Computed values

Ti2Zr2MoC5 (R3m), neutral C-site vacancy (site 5 of 5), calculated in a cell of 40 atoms by r²SCAN (remark: doubtful: the average over energy may be far from the value at the Fermi level itself, and can even change the other way) => density of states within about 0.4 eV of the Fermi level 0.236 states/eV per atom